crystal & space group & case & method & remark & result \\
\hline
monoclinic ordered Hf$_{0.5}$Zr$_{0.5}$O$_{2}$ & Pc & Cu substitutional on Hf, polar orthorhombic phase, Hf and Zr in alternate (001) planes, charge 0, spin 3/2, about C1 symmetry, nucleus: O with 1 Cu at 2.03 Å, 1 Hf at 2.36 Å and 1 Zr at 2.37 Å, 2.03 Å from the atom with the most spin & r²SCAN on HSE06 geometries & a lower, rearranged state exists; in a test radical the isotropic part was over 25% off the all-electron value & ¹⁷O isotropic hyperfine coupling constant -47.9 MHz; b(¹⁷O) in A∥ = a + 2b -37.0 MHz \\
α-quartz SiO2 & P3221 & vacancy of O next to a vacancy of O, charge -1, spin 1/2, about C2 symmetry, nucleus: O with 2 Si at 1.59 to 1.68 Å, 1.68 Å from the atom with the most spin, mean of 2 alike & DD-PBE0 on HSE06 geometries & - & ¹⁷O isotropic hyperfine coupling constant 5.49 MHz; b(¹⁷O) in A∥ = a + 2b -1.06 MHz; quadrupolar coupling constant χ of oxygen-17 -5.74 MHz; ∫(ρ↑ − ρ↓) dV over the atom's Voronoi cell 0.021 electrons \\
monoclinic InGaZnO$_{4}$ & P2/m & Si substitutional on Ga adjacent to interstitial F, Ga and Zn ordered in rows, charge +1, spin 1/2, about C1 symmetry, nucleus: O with 1 Ga at 1.87 Å and 2 Zn at 1.96 to 2.05 Å, 2.25 Å from the atom with the most spin & r²SCAN on HSE06 geometries & a lower, rearranged state exists; in a test radical the isotropic part was over 25% off the all-electron value & ¹⁷O isotropic hyperfine coupling constant -88.2 MHz; b(¹⁷O) in A∥ = a + 2b -54.1 MHz \\
bixbyite In$_{2}$O$_{3}$ & - & O self-interstitial, charge -1, spin 1/2, about C1 symmetry, nucleus: O with 4 In at 2.14 to 2.21 Å, 2.67 Å from the atom with the most spin & r²SCAN on HSE06 geometries & this charge is never the stable one; in a test radical the isotropic part was over 25% off the all-electron value & ¹⁷O isotropic hyperfine coupling constant -10.7 MHz; b(¹⁷O) in A∥ = a + 2b -8.54 MHz \\
beta-Ga$_{2}$O$_{3}$ & C2/m & N substitutional on O, charge +2, spin 1/2, on the O site with 3 Ga at a mean 1.91 Å, about C1 symmetry, nucleus: O with 1 N at 1.35 Å and 1 Ga at 1.96 Å, 1.35 Å from the atom with the most spin & r²SCAN on HSE06 geometries & in a test radical the isotropic part was over 25% off the all-electron value & ¹⁷O isotropic hyperfine coupling constant -41.8 MHz; b(¹⁷O) in A∥ = a + 2b -42.5 MHz \\
monoclinic ZrO2 & P21/c & Cu on Zr's site, charge 0, spin 1/2, about C1 symmetry, nucleus: O with 3 Zr at 2.07 to 2.18 Å, 2.67 Å from the atom with the most spin & HSE06 hybrid DFT & - & ¹⁷O isotropic hyperfine coupling constant -5.74 MHz; b(¹⁷O) in A∥ = a + 2b -5.10 MHz; quadrupolar coupling constant χ of oxygen-17 1.06 MHz; electric field gradient asymmetry parameter 0.72; ∫(ρ↑ − ρ↓) dV over the atom's Voronoi cell 0.027 electrons; integrated s spin density inside the atomic PAW sphere 0.001 electrons \\
monoclinic HfO$_{2}$ & - & Au substitutional on Hf, charge +2, spin 1/2, about C1 symmetry, nucleus: O with 3 Hf at 2.15 to 2.20 Å, with the most spin & DD-PBE0 on HSE06 geometries & - & ¹⁷O isotropic hyperfine coupling constant -46.3 MHz; b(¹⁷O) in A∥ = a + 2b -118 MHz; quadrupolar coupling constant χ of oxygen-17 -12.7 MHz; ∫(ρ↑ − ρ↓) dV over the atom's Voronoi cell 0.763 electrons \\
sapphire (Al$_{2}$O$_{3}$) & - & C substitutional on Al adjacent to a missing Al atom, charge 0, spin 1, about C1 symmetry, nucleus: O with 4 Al at 1.86 to 2.04 Å, 6.26 Å from the atom with the most spin & DD-PBE0 on HSE06 geometries & the ground state is unsure & ¹⁷O isotropic hyperfine coupling constant -14.9 MHz; b(¹⁷O) in A∥ = a + 2b -10.2 MHz; quadrupolar coupling constant χ of oxygen-17 3.07 MHz; ∫(ρ↑ − ρ↓) dV over the atom's Voronoi cell 0.114 electrons \\